The complex formed by a gallium atom occupying an aluminum lattice site and a chlorine atom occupying an oxygen lattice site in corundum (Al₂O₃) (charge 0, spin 1/2, about C1 symmetry, nucleus: O with 3 Al at 1.81 to 1.93 Å, 2.42 Å from the atom with the most spin) was studied in HSE06 (remark: this charge is never the stable one), where its principal ¹⁷O hyperfine value (smallest in size) equals -29.0 MHz, its principal ¹⁷O hyperfine value (middle in size) equals -29.0 MHz, its principal ¹⁷O hyperfine value (largest in size) equals -43.4 MHz and its core-polarization part of the isotropic ¹⁷O hyperfine coupling equals 3.28 MHz.